First-principles data

amorphous InGaZnO4 of low density (5.24 g/cm³), O atom (neighbours Ga at 1.84 Å (which has 4 O), Zn at 2.05 Å (5 O), In at 2.07 Å (3 O); 3.35 Å from the defect) at an O vacancy with one H 2.5 Å away (charge 0; as H on metal; the missing O was bonded to 1 In, 1 Ga and 1 Zn; the metals nearest to the vacant site are In at 2.0 Å, Zn at 2.2 Å, In at 2.6 Å, Ga at 3.1 Å and Zn at 3.1 Å) | HSE06 on r2SCAN geometries (remark: a learned potential made the glass; this form is never the stable one in HSE06) | net s spin on the atom (in its PAW sphere) 0.004 electrons | net p spin on the atom (in its PAW sphere) 0.043 electrons